## KCoVF6 (C2/c)
PBE+U results
magnetization M: 0.00 μ_B/atom